Within HSE06, H at an interstitial site near the interface between (001)-oriented silicon and its SiO2 overlayer in model 2 (depth 0.1 Å in Si (interface 2), bonded to 2 Si in charge state +1 and to 1 Si in charge state -1) (remark: one site in one model; one charge is only metastable; this method missed its lab check) is found to have a vertical level above valence band of Si (charge -1 to 0) of 0.69 eV, a relaxation energy after the vertical transition (charge -1 to 0) of 0.49 eV and a mass-weighted displacement ΔQ between the charge states (0/-1) of 3.2 amu^½ Å.

Within HSE06, oxygen vacancy (V_O) in the vicinity of the HfO2/Si(001) interface (interface 1: HfO2/top Si(001) face, depth into amorphous HfO2: 0.3 Å, site coordination: 1 Hf + 2 Si) (remark: one site in one model; a metastable level; a lower structure may be missing; this method missed its lab check; includes rebonding) is found to have a vertical level above valence band of Si (charge +2 to +1) of 0.53 eV, a relaxation energy after the vertical transition (charge +2 to +1) of 0.41 eV and a mass-weighted displacement ΔQ between the charge states (+2/+1) of 4.9 amu^½ Å.

Within HSE06, interstitial hydrogen near the interfaces of a HfO2/SiO2 bilayer dielectric on Si(110) (2.7 Å into the amorphous SiO2 from interface 4, the lower (110) face of Si against SiO2, bonded to 1 O at charge +1, bonded to 1 H at charge -1) (remark: one site in one model; a metastable level; the defect moves or rebonds away from this site; its depth differs with its charge; this method missed its lab check; includes rebonding) is found to have a vertical level above valence band of Si (charge 0 to +1) of -0.13 eV, a relaxation energy after the vertical transition (charge 0 to +1) of 1.01 eV and a mass-weighted displacement ΔQ between the charge states (+1/0) of 4.8 amu^½ Å.

Within HSE06, a Si dangling bond (backed by three Si) near the interface of Al2O3 on Si(001) (0.9 Å into the Si from interface 1, the upper (001) face of Si against Al2O3) (remark: one site in one model; this method failed its lab check) is found to have a vertical level above valence band of Si (charge +1 to 0) of 0.37 eV, a relaxation energy after the vertical transition (charge +1 to 0) of 0.32 eV and a mass-weighted displacement ΔQ between the charge states (+1/0) of 2.9 amu^½ Å.